First-principles data

formula, space group, case, theory, remark, γ_surf [J m⁻²]
AuBa4Rh2Zn, P-6m2, "(11-20) surface plane, d_slab = 6.8 Å", DFT (r2SCAN), -, 0.6
SSc2Se, P6_3/mmc, "(11-20) surface plane, d_slab = 3.7 Å", DFT (PBEsol), -, 1.0
Cd5STe4, Imm2, "(100) surface, 4.5 Å film", MACE-MPA-0 (machine-learned potential), -, 0.2
Ga2PdRu, P4/mmm, "(110) surface plane, d_slab = 6.5 Å", DFT (LDA), doubtful: it includes the strain energy of another functional's geometry, 1.8
As2Au4Ba, C2/m, "(100) surface plane, d_slab = 8.0 Å", hybrid DFT (HSE06), doubtful: it includes the strain energy of another functional's geometry, 0.3
GeOSe2Sr, P2_12_12_1, "(100) surface plane, d_slab = 7.0 Å", DFT (PBEsol), -, 0.5
Y2IrNi, P21/m, "(010) surface, 6.1 Å film", PET-OMat-S (machine-learned potential), -, 1.3
Mg2ScZn, P4mm, "(110) surface plane, d_slab = 13.3 Å", DFT (PBEsol), -, 1.0
Ta3WMo2, P4/mmm, "(101) surface, 12.1 Å film", DFT (r2SCAN), -, 3.4
NiPtTa4, P4/mcc, "(101) surface plane, d_slab = 7.8 Å", PET-OMat-S (machine-learned potential), -, 2.5
Co3Cu, P4/mmm, "(110) surface plane, d_slab = 8.7 Å", MS-B86bl, doubtful: it includes the strain energy of another functional's geometry, 2.2
Cu4ScY5, P4/mmm, "(110) surface plane, d_slab = 9.7 Å", DFT (r2SCAN), -, 1.1
Pt3V2, I4/mmm, "(110) surface plane, d_slab = 3.8 Å", DFT (PBEsol), -, 2.7
AuPd3Sn, C2/c, "(001) surface plane, d_slab = 4.6 Å", vdW-DF-cx, doubtful: it includes the strain energy of another functional's geometry, 1.5
AlCuLaSi2, I-4m2, "(100) surface plane, d_slab = 8.1 Å", mBEEF, doubtful: it includes the strain energy of another functional's geometry, 1.0
Y2Te3, Fddd, "(100) surface, 8.6 Å film", SevenNet-l3i5 (machine-learned potential), -, 0.6
NbSnTi2, Ama2, "(110) surface plane, d_slab = 6.4 Å", PET-OMat-S (machine-learned potential), -, 1.6
Mn4NbP2, P4_2/mnm, "(100) surface plane, d_slab = 13.4 Å", MACE-MPA-0 (machine-learned potential), -, 2.0
AuGaS2, R-3m, "(11-20) surface plane, d_slab = 7.2 Å", optPBE-vdW, doubtful: it includes the strain energy of another functional's geometry, 0.2
CaCu2Zn2, I4/mmm, "(100) surface plane, d_slab = 4.1 Å", DFT (PBEsol), -, 1.0
O4Sr5, I4/m, "(101) surface plane, d_slab = 8.8 Å", WC, doubtful: it includes the strain energy of another functional's geometry, 0.6
Au2Zn3, Fdd2, "(100) surface plane, d_slab = 4.6 Å", DFT (PBEsol), -, 0.8
CGaTi3, P4/mbm, "(100) surface plane, d_slab = 5.8 Å", PET-OMAD-S (machine-learned potential), doubtful, 2.2
Ca5S4Se, C2/m, "(010) surface, 6.0 Å film", PET-OMat-S (machine-learned potential), -, 0.9